DFT results

formula  symmetry  case  method  remark  result
GaAlBN3  P3m1, #156  at 4.5 GPa  DFT-PBE  -  mean electron mass 0.38 m_e
Mg2ZnO3  P-3m1, #164  -  HSE06@PBE  -  calculated smallest direct gap 5.089 eV
ordered Zn0.5Cd0.5Ga2O4  F-43m, #216  at 10 GPa  DFT-PBEsol  -  volume 10.4 Å³/atom
La4LuSc3O12  P-1  +2% uniaxial strain along [001]  DFT-PBEsol  doubtful  hole mass (harmonic mean over directions) 1.104 m_e
TiO2  P42/mnm  on the lattice of SnO2  DFT-PBEsol  -  mean distance to the nearest neighbour 2.052 Å; mean distance from the Ti site to its 6 nearest neighbours 2.063 Å
Ga2CO  P3m1, #156  -  optB88-vdW  -  energy of formation -0.56 eV/atom
rubidium tellurite  C2/m, #12  -  DFT-PBE  -  calculated smallest direct gap 3.673 eV
Ce2ZrO6  Immm, #71  +1.5% biaxial strain in the (100) plane, other dimensions held  MACE-MPA-0 (machine-learned potential)  -  energy relative to the unstrained cell 7.740 meV/atom; mean in-plane stress, positive in tension 6.238 GPa
Ta2Ir3Pt3B2  P4mm  -  DFT-PBE  -  density of states within about 0.2 eV of the Fermi level 0.363 states/eV per atom
TiVO4  I-4m2, #119  -1.2% biaxial strain in the (110) plane  DFT-PBEsol  -  density of states within about 0.2 eV of the Fermi level 0.504 states/eV per atom; spin polarisation near the Fermi level 87.49 %; largest spin moment on one atom 0.698 μB; energy relative to the unstrained cell 2.028 meV/atom; mean in-plane stress, positive in tension -2.525 GPa
ordered PbS0.5Se0.5  -  two-dimensional crystal  DFT-HSE06  -  calculated smallest direct gap 1.808 eV
CSi3  P3m1, #156  +0.5% uniaxial strain along [0001]  DFT-PBE  -  mean transverse strain -0.126 %
β-silver telluride  P2_1/c, #14  +3% shear strain between [010] and [100]  DFT-PBE  doubtful  density of states within about 0.4 eV of the Fermi level 0.080 states/eV per atom
MnFeCo3Pd3  Pmmm, #47  on the lattice of MnFeCo3Ni3  DFT (LDA)  doubtful  density of states within about 0.2 eV of the Fermi level 1.441 states/eV per atom; spin polarisation near the Fermi level 10.04 %; largest spin moment on one atom 2.304 μB
Pb7SSe3Te3  Cm, #8  -  PET-OMAD-S (machine-learned potential)  -  lowest optical phonon at the zone centre (negative if imaginary) -57.53 cm⁻¹
CuGaOSe  P3m1  -  PBE+U  -  density of states within about 0.2 eV of the Fermi level 0.378 states/eV per atom